Simulation summary

Al2S2Se [I41md] by M05-2X → theoretical band gap 6.35 eV